Simulation summary

rev-vdW-DF2 gives SnGe₃Te₄ (space group Pm, No. 6) a formation energy of -0.11 eV/atom.